Calculated properties

At the r²SCAN+rVV10+SOC level, neutral Va(Ti) (next to 10 Al and 2 Ti) in orthorhombic Ti3TaPt2Al6 in Imm2 (24-atom simulation cell) (remark: doubtful: the average over energy may be far from the value at the Fermi level itself, and can even change the other way) shows a density of states within about 0.4 eV of the Fermi energy of 0.632 states/eV per atom.
At the optPBE-vdW level, Hg(Zn) in rhombohedral ScHf2Rh4Zn in R-3m (on 1 of 4 sublattice sites) shows a density of states within about 0.4 eV of the Fermi energy of 0.583 states/eV per atom.
According to r²SCAN+D3(BJ)-ATM, orthorhombic indium(III) sulfide in Pbam has a hole effective mass (harmonic mean over directions) of 0.820 m_0.
According to PBEsol, Cd(Cu) (site 2 of 4) in rhombohedral Ni2Cu4Al in R3m (dopant: Cd, 6.25%) has a lattice parameter a of 2.581 Å, a unit-cell edge length c of 42.70 Å, a mean dopant-site bond length (CN = 12) of 2.607 Å and a per-atom volume change ΔV/V0 of 2.470 %.
At the HSE06 level, Ni substituting for Co in Sr2CoTeO6 in P21/c (1 in 4) shows a calculated largest energy gap near the Fermi level of 3.018 eV, a calculated HOMO-LUMO gap of 3.018 eV, a total spin moment per cell of 11 Bohr magnetons and a maximum local spin moment of 2.698 Bohr magnetons.
According to HSE06, the (110) surface of Rb2VF2Cl4 in C2/m (11.2 Å film) has an ionization potential (IP) of 7.60 eV.
According to HSE06, orthorhombic YSc2N3 in Pmmn has a calculated largest energy gap near the Fermi level of 0.963 eV and a calculated HOMO-LUMO gap of 0.963 eV.
At the WC level, the (10-11) facet of hexagonal Au3Cu in P63/mmc (thickness t = 10.1 Å) shows a density of states within about 0.2 eV of the Fermi energy of 0.291 states/eV per atom.
At the PET-OMAD-S (machine-learned potential) level, the (010) surface of ZrAgAl in Cmcm (8.0 Å film) shows a surface energy of 1.54 J m-2.
According to PBEsol, the (100) surface of Rb4OBr2 in I4/mmm (10.8 Å film) has a surface energy of 0.14 J m-2.
According to MS0, NiF3 in R-3 (remark: doubtful: it includes the strain energy of another functional's geometry) has a formation enthalpy of -1.85 eV atom⁻¹.
At the EV93 level, the (11-20) facet of rhombohedral HgZn4Se2Te3 in R3m (thickness t = 6.3 Å) shows a conduction band minimum below the vacuum level of 3.28 eV.
According to PBEsol, the (11-20) surface of Cd3HgS2Te2 in P3m1 (4.4 Å film) has a conduction band minimum below the vacuum level of 3.54 eV.
At the r2SCAN level, Cl(Se) (3-fold site) in monoclinic RbTlCdSe2 in C2/m (on 1 of 12 sublattice sites) shows a lattice parameter a of 17.65 Å, a b lattice parameter of 4.421 Å, a unit-cell edge length c of 9.944 Å, a mean dopant-site bond length (CN = 3) of 2.960 Å and a per-atom volume change ΔV/V0 of -1.250 %.
At the HSE12 level, the (100) facet of orthorhombic VBiO3 in Pnma (thickness t = 5.6 Å) shows a total magnetic moment per atom of 0.40 μ_B/atom.
At the TM level, Cd(Pd) (next to 7 Ga, 1 Hf and 6 Pd) in trigonal HfPd3Ga2 in P-3m1 (on 1 of 18 sublattice sites) shows a density of states within about 0.4 eV of the Fermi energy of 0.460 states/eV per atom.
At the r2SCAN level, As(Sn) in rhombohedral UAu2Sn in R-3m (on 1 of 8 sublattice sites) (remark: doubtful: it includes the strain energy of another functional's geometry) shows a substitution energy E_sub of -1.48 eV.
At the PET-OMat-S+D3(BJ) (machine-learned potential) level, In4P2AsSb in P3m1 shows a volume per atom of 28.6 Å³/atom.
At the MEAM (force field) level, hexagonal Pt3Al2 in P63/mmc shows a Voigt–Reuss–Hill shear modulus of 64.10 GPa, an E_Hill of 171.9 GPa, a single-crystal elastic constant C11 of 281.2 GPa, a single-crystal elastic constant C12 of 158.6 GPa, a single-crystal elastic constant C13 of 120.4 GPa and a single-crystal elastic constant C33 of 267.3 GPa.
At the r²SCAN+SOC level, the (110) facet of Heusler ScPd2Sn (thickness t = 9.2 Å) shows a surface energy of 1.23 J m-2.
At the PET-OMat-S (machine-learned potential) level, tetragonal Y6Ag4AlGa in I4/mmm shows a Voigt–Reuss–Hill shear modulus of 29.33 GPa, an E_Hill of 76.29 GPa, a highest Gamma-point phonon wavenumber of the calculated cell of 251.4 1/cm, a mixing energy relative to Y3Ag2Al and Y3Ag2Ga in the P4/mmm structure of 2.743 meV per atom, a ν_VRH of 0.300 and a longitudinal wave velocity of the polycrystalline aggregate of 4.088 km s⁻¹.
At the r²SCANh level, orthorhombic K2BaCuN6O12 in Fmmm shows a calculated largest energy gap near the Fermi level of 1.921 eV, a calculated HOMO-LUMO gap of 1.921 eV and a maximum local spin moment of 0.627 Bohr magnetons.
At the r2SCAN level, Si(As) in monoclinic La4SnAsS2 in P2/m (on 1 of 4 sublattice sites) shows a density of states within about 0.4 eV of the Fermi energy of 0.312 states/eV per atom.
According to r2SCAN, S(O) (next to 1 W) in wolframite-type magnesium tungsten oxide (on 1 of 16 sublattice sites) has a substitution energy E_sub of 4.53 eV.
According to AM05, HfTa3Si2 in Fmm2 has a density of states within about 0.2 eV of the Fermi energy of 0.567 states/eV per atom.
At the LDA level, the (010) facet of monoclinic MgZn3SSe3 in Cm (thickness t = 8.0 Å) (remark: doubtful: it includes the strain energy of another functional's geometry) shows a surface energy of 0.56 J m-2.
According to r2SCAN, Cu substituting for Hf in HfSe3 in P21/m (1 in 8) (remark: doubtful: it includes the strain energy of another functional's geometry) has a substitution energy E_sub of 5.57 eV.
According to SevenNet-0+D3(BJ) (machine-learned potential), monoclinic Zn2AlIn3Si2N8 in C2 has a bulk modulus B of 171 GPa.
According to SCAN+rVV10, the (010) facet of orthorhombic ordered Cs0.2Rb0.8Br in Immm (thickness t = 10.4 Å) (remark: doubtful: it includes the strain energy of another functional's geometry) has a surface energy of 0.15 J m-2.
According to r²SCAN+SOC, orthorhombic BaMg5Al2 in Immm has a density of states within about 0.4 eV of the Fermi energy of 0.396 states/eV per atom.
According to SevenNet-0 (machine-learned potential), Mn(Al) in Heusler TaCo2Al (on 1 of 8 sublattice sites) has a substitution energy E_sub of 1.02 eV.
According to OFR2, Mn(Nb) in monoclinic niobium diarsenide in C2/m (on 1 of 16 sublattice sites) (remark: doubtful: the moment doesn't fit the electron count, so bands are partly filled on this k-mesh) has a total spin moment per cell of 2.246 Bohr magnetons and a maximum local spin moment of 2.947 Bohr magnetons.